1. gas-phase silylation reaction In(CH3)3 + SiHCl3 → In(SiCl3)(CH3)2 + CH4: PW6B95-D3(BJ)//ωB97X-D3(BJ) (remark: not checked against measurements) activation enthalpy at 298 K (from separated reactants, singlet path) 123.5 kJ/mol
2. gas-phase reaction Ti(NEt2)(OMe)3 → TiH(OMe)3 + EtN=CHMe: CCSD(T)//PBE0-D3(BJ) (remark: not checked against measurements) activation enthalpy at 298 K (one step) 173.0 kJ/mol
3. protolytic elimination of HCl from WCl6 + HI to form WCl5I in the gas phase: ωB97M-V//ωB97X-D3(BJ) (remark: this method missed its lab check on activation energies) activation enthalpy at 298 K (from separated reactants, singlet path) 124.3 kJ/mol
4. gas-phase reaction InH2(CF3) → InH + CHF3: CCSD(T)//PBE0-D3(BJ) (remark: not checked against measurements) activation enthalpy at 298 K (one step) 209.2 kJ/mol
5. gas-phase reaction SnCl3(NEt2) → SnHCl3 + EtN=CHMe: CCSD(T)//PBE0-D3(BJ) (remark: not checked against measurements) activation enthalpy at 298 K (one step) 226.7 kJ/mol
6. PtCl2(CO) + HCl → PtHCl3(CO) (gas phase, oxidative addition): CCSD(T)//ωB97X-D3(BJ) (remark: the same calculation in ωB97M-V missed its lab check on activation energies; its basis overbinds saddles with such heavy atoms, so the barrier is probably too low) activation enthalpy at 298 K (from separated reactants, singlet path) 5.7 kJ/mol
7. gas-phase reaction Si(CH3)3(NHSi(CH3)3) + SiH3OH → Si(CH3)3(OSiH3) + Si(CH3)3(NH2), second reactant: a molecular model of a lone silanol, in its smallest model; surface modeled: silica: PBE0-D3(BJ)//ωB97X-D3(BJ) (remark: not checked against measurements) activation enthalpy at 298 K (from separated reactants, singlet path) 70.6 kJ/mol
8. gas-phase reaction Ru(chd)(CO)2 + Si(OH)(OSiH3)3 → RuH(OSi(OSiH3)3)(chd)(CO)2, second reactant: a molecular model of a lone silanol; surface modeled: silica; chd: 1,3-cyclohexadiene: r²SCAN-D4//ωB97X-D3(BJ) (remark: not checked against measurements; part of the path wasn't followed, so the barrier may be higher) activation enthalpy at 298 K (from separated reactants, singlet path) 52.0 kJ/mol
9. gas-phase reaction HfCp(NMe2)3 + HF → HfCpF(NMe2)2 + HNMe2: CCSD(T)//PBE0-D3(BJ) (remark: not checked against measurements; the reactants first form a complex; the barrier from the reactants' complex may be much higher) activation enthalpy at 298 K (one step, from separated reactants) -45.5 kJ/mol
10. the gas-phase oxidative addition Ru(tmm)(CO)2 + NH3 → RuH(NH2)(tmm)(CO)2, tmm: trimethylenemethane: r²SCAN-D4//ωB97X-D3(BJ) (remark: the same calculation in ωB97M-V missed its lab check on activation energies) activation enthalpy at 298 K (from separated reactants, singlet path) 72.5 kJ/mol
11. gas-phase reaction SiCl3(CH2CH2CH3) + Si(NH2)4 → SiCl2(NH2)(CH2CH2CH3) + SiCl(NH2)3, second reactant: a molecular model of an amino group; surface modeled: silicon nitride: PBE0-D3(BJ)//ωB97X-D3(BJ) (remark: not checked against measurements; part of the path wasn't followed, so the barrier may be higher) activation enthalpy at 298 K (from separated reactants, singlet path) 62.5 kJ/mol
12. gas-phase reaction SiH2F2 → SiF2 + H2: optB88-vdW//PBE0-D3(BJ) (remark: the same calculation in ωB97M-V missed its lab check on main-group barriers) activation enthalpy at 298 K (one step) 322.9 kJ/mol
13. the gas-phase reaction NiHCl → Ni + HCl: PBE0-D3(BJ) (remark: not checked against measurements; the saddle lies below the separated products) activation enthalpy at 298 K (one step) 156.7 kJ/mol, activation entropy at 298 K and 1 bar (one step) 0 J/(mol K)
14. gas-phase reaction Ti(NMe2)3(OEt) → Ti(NMe2)3(OH) + C2H4: ωB97M(2)//PBE0-D3(BJ) (remark: not checked against measurements) activation enthalpy at 298 K (one step) 271.1 kJ/mol
15. gas-phase reaction RuO4 + Si(OH)(OSiH3)3 → RuO3(OSi(OSiH3)3)(OH), second reactant: a molecular model of a lone silanol; surface modeled: silica: PW6B95-D3(BJ)//ωB97X-D3(BJ) (remark: not checked against measurements) activation enthalpy at 298 K (from separated reactants, singlet path) 113.0 kJ/mol
16. gas-phase reaction of Hf(N(CH3)2)4 with SiH4 to form Hf(N(CH3)2)3(SiH3) and HN(CH3)2: PW6B95-D3(BJ)//ωB97X-D3(BJ) (remark: not checked against measurements) activation enthalpy at 298 K (from separated reactants, singlet path) 101.1 kJ/mol